Simulation summary

compound, symmetry, system, theory, remark, result
LaIr₂Zn₂, No. 139, -, r²SCAN+SOC, -, density of electronic states g(E) within roughly 0.2 eV on either side of the Fermi level 0.449 states/eV per atom
YNiIn, No. 194, -, PBEsol, -, density of electronic states g(E) within roughly 0.2 eV on either side of the Fermi level 0.655 states/eV per atom; relative total energy (P6̄2m phase taken as zero) 106.7 meV per atom
ordered Nb₃Al₀.₅Ga₀.₅, No. 200, -, HSE06, -, density of electronic states g(E) within roughly 0.2 eV on either side of the Fermi level 0.869 states/eV per atom
ScMn₂Ga₄, No. 139, -, PBEsol, -, density of electronic states g(E) within roughly 0.2 eV on either side of the Fermi level 0.528 states/eV per atom; spin polarisation of the electronic states near the Fermi level 14.77 %; isotropic shear modulus μ (Hill approximation) 67.36 GPa; VRH-averaged elastic modulus E 169.8 GPa; elastic stiffness constant C11 209.6 GPa; elastic stiffness constant C12 99.65 GPa
CaLaZn, No. 107, -, rMS-RPBEl, -, density of electronic states g(E) within roughly 0.2 eV on either side of the Fermi level 0.930 states/eV per atom; mean carrier speed at the Fermi energy 2.565 10⁵ m/s
NiCo₂, No. 227, at the lattice parameters of RhCo₂, PBEsol+SOC, -, density of electronic states g(E) within roughly 0.2 eV on either side of the Fermi level 1.477 states/eV per atom; largest local magnetic moment (spin contribution) 1.750 Bohr magnetons; largest single-atom μ_orb (magnitude) 0.072 Bohr magnetons
IrCoRhAl4, Amm2, +1% biaxial strain in the (001) plane, HSE06, -, density of electronic states g(E) within roughly 0.2 eV on either side of the Fermi level 0.286 states/eV per atom; elastic strain energy 3.199 meV per atom; mean in-plane normal stress in the tension-positive convention 3.440 GPa
MoCo₂Al₃, No. 123, -, SCAN, -, density of electronic states g(E) within roughly 0.2 eV on either side of the Fermi level 0.565 states/eV per atom
GeWSSe3, Pm, on the lattice of SnWSSe3, r²SCAN+rVV10, -, density of electronic states g(E) within roughly 0.2 eV on either side of the Fermi level 0.196 states/eV per atom
Pt5AgP, P4/mmm, -, HSE06, -, density of electronic states g(E) within roughly 0.2 eV on either side of the Fermi level 0.502 states/eV per atom
V₄ZnC₂As, No. 187, -, mBEEF, -, density of electronic states g(E) within roughly 0.2 eV on either side of the Fermi level 0.546 states/eV per atom
TaNi₃Si₅, No. 44, -, LAK, -, density of electronic states g(E) within roughly 0.2 eV on either side of the Fermi level 0.394 states/eV per atom
W₂Ru₅Ni, No. 38, ε_biax = -2% in the (001) plane, PBEsol, -, density of electronic states g(E) within roughly 0.2 eV on either side of the Fermi level 0.649 states/eV per atom; elastic strain energy 22.21 meV per atom; mean in-plane normal stress in the tension-positive convention -13.65 GPa
SrLa3Mg4, P4/mmm, -, HISS, -, density of electronic states g(E) within roughly 0.2 eV on either side of the Fermi level 0.936 states/eV per atom
LaTeSe2O, P4/nmm, +0.75% biaxial strain in the (001) plane, MVS, -, density of electronic states g(E) within roughly 0.2 eV on either side of the Fermi level 0.155 states/eV per atom
VRu₂MoN₄, No. 164, -, r2SCAN, -, density of electronic states g(E) within roughly 0.2 eV on either side of the Fermi level 0.798 states/eV per atom
Hf₄NbN₄, No. 87, at 20 GPa, LDA, -, density of electronic states g(E) within roughly 0.2 eV on either side of the Fermi level 0.319 states/eV per atom
Na₂Cu₃O₄, No. 71, -, LDA, -, density of electronic states g(E) within roughly 0.2 eV on either side of the Fermi level 0.547 states/eV per atom
SnSi₃C₂Ge₂, No. 115, -, GFN1-xTB (tight binding), -, density of electronic states g(E) within roughly 0.2 eV on either side of the Fermi level 0.228 states/eV per atom
La₃Cd₄, No. 71, -, PBEsol, doubtful, density of electronic states g(E) within roughly 0.2 eV on either side of the Fermi level 0.894 states/eV per atom
Y₂Zr₂Se₃S₃, No. 6, -, HSE06, doubtful, density of electronic states g(E) within roughly 0.2 eV on either side of the Fermi level 0.231 states/eV per atom
Ta3W3Ti2, Immm, -, r²SCAN+D3(BJ)-ATM, -, density of electronic states g(E) within roughly 0.2 eV on either side of the Fermi level 0.996 states/eV per atom
Pd₃Al, No. 139, -, vdW-DF, -, density of electronic states g(E) within roughly 0.2 eV on either side of the Fermi level 0.411 states/eV per atom; mean carrier speed at the Fermi energy 6.123 10⁵ m/s
Y5CSe4, I4/m, -, r²SCAN+D3(BJ)-ATM, -, density of electronic states g(E) within roughly 0.2 eV on either side of the Fermi level 0.429 states/eV per atom